DFT results

Formula & Functional & Shortest adsorbate-to-substrate C–Cu bond distance [Å] & Largest C-C bond length inside the adsorbate [Å] \\
\hline
CHCHCHCHCHCH adsorbed on the Cu(111) surface & rev-vdW-DF2 & 1.97 & 1.46 \\